Simulation summary

Crystal  Symmetry  Case  Functional  Volume per atom [Å³/atom]
Ba2PdPt  Fm-3m  -  DFT-PBE  29
Zn3S2F2  I-4m2  -  DFT-r2SCAN  17
KNaRu3As3  P4mm  -  r2SCAN+rVV10  20
Pt2Ga2Pb  P63/mmc  -  DFT-r2SCAN  19
Pb2SeCl2  P-3m1  -  r2SCAN+rVV10  29
LiVSe2  P63/mmc  without spin polarization  r2SCAN+rVV10  17
PbTi2SnO6  R3  -  r2SCAN+rVV10  15
Zn2GeS4  I-42m  -  DFT-r2SCAN  21